We ran DFT (PBEsol) on hexagonal Al1 Ga1 In1 N3 in P6$_{3}$mc and found that its elastic constant C$_{13}$ is 95.70 GPa, its elastic constant C$_{33}$ is 344.7 GPa, its elastic constant C$_{44}$ is 67.94 GPa, its ν (Hill average) is 0.288, its empirically estimated Vickers hardness is 12.55 GPa and its longitudinal wave velocity of the polycrystalline aggregate is 7.021 km/s.
When potarite (PdHg) in P4/mmm is calculated with DFT (PBE), the elastic constant C$_{13}$ is 106.9 GPa, the elastic constant C$_{33}$ is 134.5 GPa, the elastic constant C$_{44}$ is 48.06 GPa, the ν (Hill average) is 0.380, the longitudinal wave velocity of the polycrystalline aggregate is 3.328 km/s and the transverse elastic wave velocity in the polycrystal is 1.465 km/s.
We ran DFT (PBE) on tetragonal Be2 Hg1 Se1 Te2 in I-4m2 and found that its elastic constant C$_{13}$ is 39.70 GPa, its elastic constant C$_{33}$ is 82.51 GPa, its elastic constant C$_{44}$ is 33.47 GPa, its ν (Hill average) is 0.279, its longitudinal wave velocity of the polycrystalline aggregate is 3.791 km/s and its transverse elastic wave velocity in the polycrystal is 2.100 km/s.
When trigonal C1 Hf1 W1 in P3m1 is calculated with vdW-DF2, the elastic constant C$_{13}$ is 124.0 GPa, the elastic constant C$_{33}$ is 419.3 GPa, the elastic constant C$_{44}$ is 101.5 GPa, the ν (Hill average) is 0.285, the longitudinal wave velocity of the polycrystalline aggregate is 5.077 km/s and the transverse elastic wave velocity in the polycrystal is 2.783 km/s.
We ran DFT (PBEsol) on rhombohedral Cd1 Ge1 O3 in R-3c and found that its elastic constant C$_{13}$ is 109.7 GPa, its elastic constant C$_{33}$ is 317.4 GPa, its elastic constant C$_{44}$ is 74.87 GPa, its ν (Hill average) is 0.297, its longitudinal wave velocity of the polycrystalline aggregate is 6.583 km/s and its transverse elastic wave velocity in the polycrystal is 3.539 km/s. Measurements on Cd1 Ge1 O3 (garnet) find a longitudinal speed of sound of 5.77 km/s (polycrystal, sample density 6.50 g/cm3). Measurements on Cd1 Ge1 O3 (phase not stated) find a transverse speed of sound of 2.44 km/s (polycrystal, complex structure, not garnet, bulk density 5.71 g/cm3).
When trigonal S1 Se5 Zn6 in P3m1 is calculated with DFT (PBEsol), the elastic constant C$_{13}$ is 38.91 GPa, the elastic constant C$_{33}$ is 128.1 GPa, the elastic constant C$_{44}$ is 24.14 GPa, the ν (Hill average) is 0.310, the longitudinal wave velocity of the polycrystalline aggregate is 4.500 km/s and the transverse elastic wave velocity in the polycrystal is 2.361 km/s.
We ran DFT-LDA on tetragonal O6 Pb2 Sn1 Ti1 in P4/mmm and found that its elastic constant C$_{13}$ is 120.8 GPa, its elastic constant C$_{33}$ is 320.7 GPa and its elastic constant C$_{44}$ is 91.44 GPa.
When tetragonal Al1 Ga2 P3 in I-4m2 (in the Ga$_{2}$AlAs$_{3}$ lattice) is calculated with DFT (PBEsol), the elastic constant C$_{13}$ is 26.06 GPa, the elastic constant C$_{33}$ is 94.70 GPa, the elastic constant C$_{44}$ is 53.87 GPa, the ν (Hill average) is 0.148, the longitudinal wave velocity of the polycrystalline aggregate is 5.875 km/s and the transverse elastic wave velocity in the polycrystal is 3.778 km/s.
When WMo3S8 in P-6m2 is calculated with r²SCAN+rVV10, the elastic constant C$_{13}$ is 10.24 GPa, the elastic constant C$_{33}$ is 48.59 GPa, the elastic constant C$_{44}$ is 15.67 GPa and the ν (Hill average) is 0.218.
When tetragonal Hg1 S2 Zn1 in P-4m2 is calculated with DFT (PBEsol), the elastic constant C$_{13}$ is 60.22 GPa, the elastic constant C$_{33}$ is 89.37 GPa, the elastic constant C$_{44}$ is 32.85 GPa, the ν (Hill average) is 0.349, the longitudinal wave velocity of the polycrystalline aggregate is 4.018 km/s and the transverse elastic wave velocity in the polycrystal is 1.935 km/s.
We ran optB88-vdW on trigonal S2 V1 in P-3m1 and found that its elastic constant C$_{13}$ is 18.50 GPa, its elastic constant C$_{33}$ is 49.65 GPa, its elastic constant C$_{44}$ is 18.34 GPa and its ν (Hill average) is 0.213.
We ran DFT-LDA on SrIn2 in P6/mmm (remark: doubtful: it relaxed to a cell whose proportions differ from the given one's by over 8%) and found that its elastic constant C$_{13}$ is 29.36 GPa, its elastic constant C$_{33}$ is 36.28 GPa, its elastic constant C$_{44}$ is 33.62 GPa, its ν (Hill average) is 0.234, its longitudinal wave velocity of the polycrystalline aggregate is 3.434 km/s and its transverse elastic wave velocity in the polycrystal is 2.023 km/s.